Computed values

Q: What does MACE-MPA-0 (machine-learned potential) give for orthorhombic GePdO2 [Imma] (remark: doubtful: it relaxed to a cell whose proportions differ from the given one's by over 8%)?
A: The heat of formation is -0.93 eV/atom.

Task: estimate the PBE+U result for monoclinic RhCoF5 [C2/c].
Answer: heat of formation -2.02 eV/atom